Simulation summary

PBEsol on r2SCAN+rVV10 geometries predicts that a shorted FeCAP made of (001)-oriented Pca21 Hf₀.₅Zr₀.₅O₂ and Mo(110) electrodes (8 cation planes thick, ordered alloy, bcc Mo strained to fit the film, abrupt single-domain model, polarization counted from cubic fluorite, with Mo in place of all the outermost cations and 1 O added for each outermost cation at its top interface, polarized away from the top interface) (remark: the same calculation in HSE06 missed its lab check; sensitive to spin; the film became distorted at an interface) has a Schottky barrier for electrons ΦBn (P away from the contact) of 2.34 eV, a Schottky barrier for electrons ΦBn (P toward the contact) of 1.17 eV, an EF − EV at the interface that the polarisation points away from of 1.71 eV and a hole Schottky barrier height with polarization pointing toward the interface of 2.88 eV.